DFT results

1. Ni2GeSi [Pm]: DFT-PBE mean atomic volume 13 Å^3/atom
2. SnSi5C6 [P3m1]: GFN1-xTB (tight binding) mean atomic volume 12 Å^3/atom
3. Hf₃Ru₃BiAs₂ [P3, #143], +4.5% biaxial strain in the (0001) plane, other dimensions held: MACE-MPA-0 (machine-learned potential) E(ε) − E(0) 67.80 meV per atom, mean biaxial stress (tension positive) 11.05 GPa
4. Mn₂SeSO₈ [Amm2, #38], spins alternating (100) planes: DFT (r2SCAN) magnetization M 0.0 Bohr magnetons per atom
5. InGa₂AlSe₄ [P3m1, #156], -2% biaxial strain in the (0001) plane: PBE+D3(BJ) (remark: doubtful) electron effective mass 0.51 m_e
6. PbHf3C3Sn [P3m1], at 6 GPa: DFT-PBEsol lattice parameter along the a axis 3.804 Å, lattice parameter c 11.33 Å, density 10.50 g/cm3, average nearest-neighbor distance ⟨dNN⟩ 2.268 Å, average distance from the Pb site to its 4 nearest neighbors 2.865 Å
7. CdZn₂O₃ [Cm, #8], -1.5% uniaxial strain along [100]: CHGNet 0.3.0 (machine-learned potential) E(ε) − E(0) 0.799 meV per atom, uniaxial stress σ (positive in tension) -1.254 GPa
8. cubic potassium hexabromostannate(IV): GLLB-SC calculated energy gap 2.7 eV
9. BaSrZrSnO₆ [F-43m, #216]: DFT (LDA) calculated Eg (direct) 4.280 eV
10. In₄Ga₄Sb₃As₅ [P3m1, #156]: MACE-MPA-0 (machine-learned potential) lowest zone-centre optic mode frequency (negative when imaginary) 21.80 cm-1
11. SbNbCl₈ [C2/m, #12]: DFT-PBE calculated energy gap 0.0 eV
12. AlBN₂ [P3m1, #156], -2% uniaxial strain along [11-20]: DFT-PBEsol mean atomic volume 8 Å^3/atom